Calculated properties

crystal, space group, case, functional, remark, result
alpha-Al2O3, R-3c, "Ga on Al's site next to Y on Al's site, charge +1, spin 1/2, about C1 symmetry", PBEsol on HSE06 geometries, -, total spin-up minus spin-down population of the Al atoms -0.01 electrons; total spin-up minus spin-down population of the Ga atoms 0.00 electrons; total spin-up minus spin-down population of the O atoms 1.00 electrons; total spin-up minus spin-down population of the Y atoms 0.01 electrons
"V_Ga close to the coherent Al0.5Ga0.5N/GaN(0001) heterointerface, Al0.5Ga0.5N strained to GaN", -, "1.0 Å inside GaN from its Ga-polar (0001) interface with Al0.5Ga0.5N (interface 1), bonded to 4 N", HSE, one site in one model; this method missed its lab check, "isotropic HFCC (14N) of the atom with the largest spin population, charge state -2 38.2 MHz"
monoclinic HfO2, P21/c, "Lu on Hf's site next to S on O's site, charge 0, spin 1/2, on the O site with 3 Hf at a mean 2.08 Å, about C1 symmetry, nucleus: Hf with 6 O at 2.05 to 2.23 Å and 1 S at 2.44 Å, 2.44 Å from the atom with the most spin", PBEsol on HSE06 geometries, this charge is never the stable one, site spin magnetisation (Voronoi-cell integration) 0.014 electrons
H2 (one molecule) on pristine free-standing single-layer 1H-MoS2, -, -, RPBE-D3(0) on r²SCAN+rVV10 geometries, "r2SCAN+rVV10 missed its lab check on the few such cases measured; assumes that the spin changes freely; the gas bonds to the opening on its way, and may stay there; the molecule splits and forms again on the way; partly strain, at r2SCAN+rVV10's lattice constant", activation energy for permeation from the physisorbed state 4.39 eV
"hydroxylated bixbyite In2O3(111), with 3.4 bridging OH per nm²", -, "N atom (in C4H13N2OSn; bonded to 2 C and Sn; accepting an H bond from O) of the adsorbed product of the step O-Sn(NMe2)3* + H2O → O-Sn(NMe2)2(OH)* + HNMe2 (earlier: Sn(NMe2)4 binds at O-H and loses NMe2 as HNMe2), coverage 0.56 per nm²", r²SCAN ΔSCF on r²SCAN+rVV10 geometries, "its lab check passed, but had no case like this; the product may have lower forms", "N 1s binding energy (referenced to the vacuum level of the adsorbate-free surface, calibrated to one measured line) 402.68 eV"
hydroxylated monoclinic ZrO2(-111) surface (4.5 bridging OH/nm²), -, "Ga atom (bonded to 3 C, and to O of the surface) of intact adsorbed GaEt3, surface concentration Γ = 0.75 nm⁻²", HSE06 ΔSCF on r²SCAN+rVV10 geometries, "its lab check passed, but had no case like this; its calibration, in a metal, may not carry over; a bond of the surface opens", "Ga 2p3/2 binding energy (referenced to the vacuum level of the adsorbate-free surface, calibrated to one measured line) 1120.61 eV"
(CH3)3CNH2 on CH2CHCH2-precovered Rh(111) (3.0 CH2CHCH2/nm²), -, surface cell area 1.01 nm², RPBE//rev-vdW-DF2, "the same calculation in rev-vdW-DF2 missed its lab check on clean surfaces; the layer rearranges into a higher form than its reference, and a lower one may exist", binding energy to the surface (negative if bound) 1.03 eV; adsorption energy relative to that on the clean surface (positive = destabilized) 1.34 eV
non-crystalline In–Ga–Zn oxide with [In]:[Ga]:[Zn] = 5:1:3, -, "In atom (bonded to 5 O at 2.02 to 2.34 Å), melt-quench model no. 5, without defects", r²SCAN with semicore states, "such values missed their lab check, which had only other elements; a learned potential made the glass", ¹¹⁵In NMR quadrupolar coupling parameter C_Q -356 MHz
HfSiO4, I41/amd, "Si on Hf's site next to Si on Hf's site, charge +1, spin 1/2, about C1 symmetry, nucleus: O with 1 Si at 1.63 Å and 2 Hf at 2.12 to 2.28 Å, 2.8 Å from the atom with the most spin", HSE, -, oxygen-17 hyperfine interaction tensor eigenvalue closest to zero -0.26 MHz; intermediate-magnitude principal value of the ¹⁷O hyperfine tensor -0.38 MHz; largest-magnitude principal value of the ¹⁷O hyperfine tensor -13.4 MHz; A_iso^core(¹⁷O) 3.34 MHz
oxygen vacancy (V_O) in amorphous indium tin zinc oxide with In:Sn:Zn = 1:1:1, -, -, r²SCAN, "a learned potential made the glass; probably too shallow; leaves out levels buried in the valence band; some of its traps are shallow in r2SCAN, and may ionise in a larger cell", "standard deviation among sites of the filled Kohn-Sham defect level, charge state 0 0.24 eV"
Al2O3 (amorphous) on In2O3(001) (bixbyite), -, O atom (bonded to 1 Al at 1.80 Å and 2 In at 2.08 to 2.14 Å; 2.9 Å from the defect's centre; 0.1 Å into the amorphous Al2O3 from the interface) at an O vacancy with added Cl (charge +1; 2.5 Å into the bixbyite In2O3 from the interface) in a stack, PBEsol ΔSCF on HSE06 geometries, atoms' shifts narrowly missed their lab check; one small model of the interface; includes a wider rearrangement of the stack; includes this model's interface dipole, core-level O 1s binding-energy shift (relative to the mean line inside the bixbyite In2O3 without the defect) 0.10 eV; initial-state part of the O 1s shift (relative to the mean line inside the bixbyite In2O3 without the defect) -0.43 eV; final-state (screening) part of the O 1s shift (relative to the mean line inside the bixbyite In2O3 without the defect) 0.53 eV
Mo substituting for Al at the Σ5 (310)[001] symmetric tilt grain boundary in L12 Al3Sc, -, one solute atom per 1.06 nm², RPBE, not checked against measurements, "Rice-Wang ΔW_sep per solute, most favorable free-surface site on either side of the fracture (< 0 embrittling) 0.93 eV"
Ge–O bond cleavage by F⁻ in the germanium silicate cluster model GeF3-OSi(OH)3 in aqueous solution, -, "extra explicit waters: 3, etchant: 1 M, mechanism: associative", LC-ωPBE-D3(BJ)/SMD//B3LYP-D4, this method missed its lab check, "ΔG(separated reactants → reactant complex) at 25 °C 17.3 kJ/mol; free-energy difference at 25 °C (first intermediate, an adduct, minus separated reactants) -68.1 kJ/mol; free energy of the second transition state (formation of the Ge–O bond) relative to the isolated reactants at 25 °C -47.7 kJ/mol; Gibbs energy ΔG of the 2nd intermediate (addition complex) relative to the infinitely separated reactants at 25 °C -80.0 kJ/mol; free energy at 25 °C of the third activated complex (2 hydrogen transfers) with the separated reactants taken as zero -48.1 kJ/mol; Gibbs free energy change for forming the third intermediate (adduct) from the isolated reactants at 25 °C -60.4 kJ/mol"
an adatom of Ge on free-standing monolayer h-BN, -, -, rev-vdW-DF2, not checked against measurements, binding energy of the free neutral atom to the sheet (positive if bound) 0.64 eV
PtF5* → PtF4* + F* on Pt(111), -, -, rev-vdW-DF2, -, stretched Pt-F bond length in the TS geometry (bond breaking) 2.41 Å; magnitude of the TS imaginary frequency with the slab atoms held fixed 159 cm^-1; net atomic Bader charges summed over the adsorbate in the transition state -1.16 e; E_ZPE(TS) − E_ZPE(IS) -0.03 eV
C on Si's site with added H near the interface of nitrided SiO2 on 4H-SiC(11-20), -, "interface 1, depth 2.3 Å on the 4H-SiC side", r²SCAN, one site in one model; not checked against measurements, "binding energy (positive if bound) relative to interstitial H 6.8 Å into the 4H-SiC, Fermi level at the CBM of 4H-SiC 1.95 eV"